Task: estimate the GGA-PBEsol result for a neutral Ge antisite on the Ru site (next to 1 Ge, 6 Ru and 6 Si) in ordered RuGe0.25Si0.75 (space group R3, rhombohedral) (32-atom cell, μ_i = μ_i(pure element)).
Answer: defect formation energy 2.37 eV